First-principles data

crystal, space group, theory, enthalpy of formation [eV/atom]
cubic CsTlCl3, "Fm-3m, no. 225", DFT (LDA), -1.48